Within DD-RSH-CAM, interstitial Ta in MgZn3Se4 (space group P-43m) (an ordered alloy) (remark: this charge state isn't settled) is found to have a nearest-neighbour Ta–Se distance, charge state +5 of 2.40 Å, a nearest-neighbour Ta–Se distance, charge state +3 of 2.67 Å, a nearest-neighbour Ta–Se distance, charge state +2 of 2.75 Å, a nearest-neighbour Ta–Zn distance, charge state +1 of 2.55 Å and a nearest-neighbour Ta–Se distance, charge state -1 of 2.57 Å.
Within harmonic transition-state theory on r2SCAN+rVV10//rev-vdW-DF2, the decomposition of surface-bound SiH2Cl2 to surface-bound SiHCl2 and H on Si-terminated PtSi(011) (b < a < c) bearing an Si precoverage of 15.8 per nm² (1.58 nm² cell) (remark: the same calculation in rev-vdW-DF2 missed its lab check on clean surfaces' barriers; the search may have missed a lower arrangement of the layer) is found to have a log10(k_f/s⁻¹) at 200 °C of 4.9, a log10(k_f/s⁻¹) at 300 °C of 6.0, a log10(k_f/s⁻¹) at 400 °C of 6.8 and a log10 of the reactive sticking probability at 300 °C of -6.2.
A Sb atom (in C2H5OSb; bonded to O, and to O of the surface) of the adsorbed product of the step O-Sb(OEt)2* + H → O-Sb(OEt)* + EtOH (earlier: Sb(OEt)3 binds at O-H and loses OEt as EtOH) on α-cristobalite SiO2(101) with 4.9 single silanols per nm² (coverage 0.61 per nm²) was studied in r2SCAN ΔSCF on r2SCAN+rVV10 geometries (remark: not checked against measurements; the product may have lower forms; less sure, as electrons probably drifted into a level that the hole pulls down; about the mean of a spin-split line), where its core-level Sb 3d5/2 binding-energy shift (relative to Sb bonded to 3 O in gaseous Sb(OEt)3) equals -0.27 eV and its final-state (screening) part of the Sb 3d5/2 shift (relative to Sb bonded to 3 O in gaseous Sb(OEt)3) equals -0.56 eV.
Within B3LYP-D4/C-PCM, the second intermediate minimum on the reaction profile for Si–N scission by OH⁻ in the water-solvated silicon nitride model cluster Si(NH2)3-NH2 (1 further explicit water, etchant at 1 mol/L, associative path; at this point: adduct) is found to have a Si–N(leaving group) distance of 1.754 Å, an interatomic distance between Si and O in the new bond of 1.766 Å and an angle between the newly formed bond and the leaving-group bond of 91 °.
Within rev-vdW-DF2, the reaction Ti(NH2)Cp2* → Ti(NH2)(Cp)* + (Cp)* on N/Ti-terminated TiN(100) (remark: this method puts whole depositions too far uphill) is found to have a ΔE_r (each adsorbed species calculated separately) of -0.02 eV.
Within TASK, near-interface V_O, amorphous SiO2 on 1L MoS2 (5.1 Å into the amorphous SiO2 from interface 1, at a site bonded to 2 Si) (remark: one site in one model; a metastable level in HSE06; not converged with the cell's size; the same calculation in HSE06 missed its lab check) is found to have an energy separation from the monolayer MoS2 VBM up to the (+2/+1) transition level of 0.65 eV.
An In atom (neighbours O at 2.02, 2.07, 2.22 and 2.22 Å; H at 1.74 Å; nearest metal Ga at 3.00 Å; 1.74 Å from the defect) at an O vacancy holding one H (charge -1; as H on metal; the missing O was bonded to 3 In; nearest metals In at 1.7 Å, In at 1.8 Å, In at 2.2 Å, Zn at 3.1 Å and In at 3.2 Å) in non-crystalline InGaZnO4 was studied in r²SCAN (remark: not checked against measurements; a learned potential made the glass; it may ionize in a larger cell; metals trap two of the electrons, and in HSE06 such forms are almost never as stable as charge +1; without the cell's charged background, about 0.2 eV higher per unit of positive charge; with the core hole its sign may differ), where its initial-state In 1s core-level shift (CLS) from the mean In binding energy in the defect-free film equals -0.40 eV and its initial-state In 1s core-level binding energy shift relative to the same atom in the defect-free structure equals 0.14 eV.
Si3Ge (P-4m2) with Tl on 4.17% of the Si sites (1.5×10²¹ cm⁻³) (ordered alloy, periodic array of neutral dopants, site beside 2 Si and 2 Ge, at the undoped r2SCAN lattice, site symmetry mm2, no spin-orbit coupling) was studied in TASK on r2SCAN geometries (remark: the same calculation in HSE06 missed its lab check; another form is close in energy, and other methods may prefer it), where its calculated bandgap shift upon doping, measured between the host-like band edges equals -0.253 eV.